At the PBEsol ΔSCF on r²SCAN+rVV10 geometries level, an Al atom (in AlCl; bonded to Cl, and to 3 O of the surface) of the adsorbed product of the step O-H* + O-AlMeCl* → (O)2AlCl* + CH4 (earlier: AlMe2Cl monomer binds at O-H and loses Me as CH4) on hydroxylated α-Al2O3(0001), with 15.3 bridging OH per nm² (coverage 0.73 per nm²) (remark: its lab check passed, but had no case like this; the product may have lower forms) shows a core-level Al 2p3/2 binding-energy shift (relative to the substrate's own line) of 0.58 eV.

According to PBEsol ΔSCF on r²SCAN+rVV10 geometries, a surface Al atom (bonded to 3 N, and to F of the adsorbate; 0.1 Å below the adsorbate-free surface's top heavy atom; one of 2 alike) beside reacted SiF4 (split into F3Si (on Al and N) and F (on Al)) on bare AlN(101̄0) surface (coverage 1.08 per nm²) (remark: its lab check passed, but had no case like this; other products may be lower) has a core-level Al 2p3/2 binding-energy shift (relative to the substrate's own line) of 0.85 eV.

According to PBEsol ΔSCF on r²SCAN+rVV10 geometries, a surface Al atom (bonded to 6 Ni and 4 Al, and to O of the adsorbate; 0.1 Å above the adsorbate-free surface's top heavy atom; one of 2 alike) beside intact adsorbed O3 on bare NiAl(110) surface (coverage 1.08 per nm²) (remark: its lab check passed, but had no case like this; at best metastable, as a reacted form is lower) has a core-level Al 2p3/2 binding-energy shift (relative to the substrate's own line) of 0.35 eV.

At the RPBE ΔSCF on r²SCAN+rVV10 geometries level, a surface Al atom (bonded to 6 Ru and 3 Al, and to In of the adsorbate; 0.2 Å below the adsorbate-free surface's top heavy atom) beside intact adsorbed InMe3 on bare RuAl(110) (coverage 1.00 per nm²) (remark: its lab check passed, but had no case like this; at best metastable, as a reacted form is lower) shows a core-level Al 2p3/2 binding-energy shift (relative to the substrate's own line) of -0.05 eV.